{"compound": "tetragonal Ba2S3", "space_group": "No. 109", "system": "gap: HSE06, wavelength: 193, period: 100, width: 30, height: 225", "method": "Meep, on r²SCAN+U+rVV10 with the gap of HSE06", "extinction ratio of the wire grid at 193 nm [dB]": 51.2, "transmission of the wire grid at 193 nm [%]": 9}
{"compound": "ScSbO4", "space_group": "Cmmm", "method": "Meep, on r²SCAN+rVV10 with the gap of HSE06", "extinction ratio of the wire grid at 193 nm [dB]": 6.4, "transmission of the wire grid at 193 nm [%]": 63}
{"compound": "antifluorite Mg2Sn", "space_group": "No. 225", "method": "Meep, on r²SCAN with the gap of HSE06", "extinction ratio of the wire grid at 193 nm [dB]": 3.8, "transmission of the wire grid at 193 nm [%]": 28}
{"compound": "rhombohedral Nb7Fe6", "space_group": "No. 166", "method": "Meep, on r²SCAN", "extinction ratio of the wire grid at 193 nm [dB]": 15.4, "transmission of the wire grid at 193 nm [%]": 33}